DFT results

crystal, symmetry, system, functional, remark, "equilibrium activation energy of diffusion by Ru vacancies, from its most stable site (Ru-rich) [eV]", "equilibrium activation energy of diffusion by Al vacancies, from its most stable site (Ru-rich) [eV]", "equilibrium activation energy of diffusion by Ru vacancies, from its most stable site (Al-rich) [eV]", "equilibrium activation energy of diffusion by Al vacancies, from its most stable site (Al-rich) [eV]"
cubic RuAl (ruthenium aluminide), No. 221, "Mo in solid solution, Δμ_i ≤ 0 and vacancy E_f ≥ 0 as the only bounds on the rich limits, no limits from other compounds", PBEsol on r2SCAN geometries, the same calculation in r2SCAN missed its lab check; this route is in doubt, 5.87, 6.58, 2.78, 8.49